Within HSE06, tetragonal VGeSb (space group I4mm, no. 107) is found to have a lowest optical phonon at the zone centre (negative if imaginary) of 154.1 cm⁻¹.

Within PET-OMat-S (machine-learned potential), hexagonal ordered Sn0.25Si0.75 (space group P-6m2, no. 187) is found to have a mean lattice thermal conductivity at 300 K of 32.14 W/(m K), a lattice thermal conductivity across the c axis at 300 K of 38.58 W/(m K), a lattice thermal conductivity along the c axis at 300 K of 19.27 W/(m K) and a mean lattice thermal conductivity at 300 K with a single isotope of each element of 34.84 W/(m K).

NaAg2InCl6 (space group R3) was studied in r2SCAN, where its static dielectric constant equals 8.3.

Within HSE06, CaTlSbBr2Cl4 (space group C2) (-1.5% uniaxial strain along [001]) is found to have a calculated band gap of 3.67 eV.